At the rev-vdW-DF2 level, the reaction CCC* → C2* + C* on Al-terminated RuAl(100) shows a C-C distance in the transition state (breaking bond) of 1.97 Å, a magnitude of the transition state's imaginary frequency (rigid slab) of 372 cm-1, a net Bader charge on the adsorbate in the transition state of -3.58 e and a zero-point correction to the forward barrier of -0.08 eV.
At the r²SCAN ΔSCF on r²SCAN+rVV10 geometries level, a W atom (in F5W; bonded to 5 F, and to 2 Mo of the surface) of the adsorbed product of the step WF6 → WF5* + F* on adsorbate-free Mo (110) facet (coverage 0.89 per nm²) (remark: not checked against measurements; the product may have lower forms; less sure for a transition metal in a compound) shows a core-level W 4f7/2 binding-energy shift (relative to W bonded to 6 F in gaseous WF6, after adding the adsorbate-free surface's work function) of -8.36 eV, an initial-state part of the W 4f7/2 shift (relative to W bonded to 6 F in gaseous WF6, after adding the adsorbate-free surface's work function) of -3.79 eV and a final-state (screening) part of the W 4f7/2 shift (relative to W bonded to 6 F in gaseous WF6, after adding the adsorbate-free surface's work function) of -4.57 eV.
According to HSE06 hybrid DFT, missing O atom with F added, near the boundary of amorphous SiO2 on amorphous InGaZnO4 (model 2) (5.7 Å into the amorphous SiO2 from interface 1) (remark: one site in one model; this method missed its lab check) has an isotropic Si-29 hyperfine coupling of the atom with the most spin (charge state 0) of -1158.7 MHz.
At the r²SCAN-D4/SMD//B3LYP-D4 level, the aqueous cleavage of the Si-N bond of SiH2(NH2)-NHSiH3 (a cluster model of hydrogen-rich nitride or polysilazane) by HF (3 further explicit waters, etchant at 1 mol/L, associative path) (remark: this method missed its lab check; in ωB97M-V/SMD it lies below a neighboring minimum, so is no barrier from that side) shows a Gibbs energy of the third transition state relative to the separated reactants (Si-N breaks, 25 °C) of -45.7 kJ/mol.